Computed values

When Sr$_{2}$TaO$_{3}$N [Immm, orthorhombic] is calculated with hybrid DFT (HSE06), the calculated energy gap is 1.84 eV.

We ran r2SCAN+U+rVV10 on Tl3CoCl5 [I4/mcm] and found that its electron effective mass in the ab plane is 4.6 m₀ and its conduction-band effective mass along c is 5.9 m₀.

When Ba$_{4}$Pd$_{2}$CuZn [P$\bar{6}$m2, hexagonal] is calculated with r2SCAN+rVV10, the principal component of the electric field gradient at the copper site is 6.66 ×10²¹ V/m², the quadrupole asymmetry parameter for copper is 0.00, the magnitude of C$_{Q}$(Cu) is 35.4 MHz, the maximum copper nuclear quadrupole resonance (NQR) frequency is 17.7 MHz, the principal component of the electric field gradient at the zinc site is 7.01 ×10²¹ V/m² and the quadrupole asymmetry parameter for zinc is 0.00.

We ran DFT (r2SCAN) on Ca2Ir2Sn2B [C2/m] and found that its principal component of the electric field gradient at the boron site is -2.69 ×10²¹ V/m², its quadrupole asymmetry parameter for boron is 0.20, its magnitude of C$_{Q}$(B) is 2.64 MHz and its maximum boron nuclear quadrupole resonance (NQR) frequency is 1.33 MHz.